La2BiSbTe2 (P-4m2, No. 115), neutral Bi on the Te site, 24-atom cell / DFT-PBEsol (remark: doubtful) / total spin magnetic moment of the cell: 0.334 μB / maximum site-projected spin moment: 0.105 μB
YFBr2, neutral Y vacancy in a sheet, 36-atom cell / DFT-r2SCAN / total spin magnetic moment of the cell: 1 μB / maximum site-projected spin moment: 0.197 μB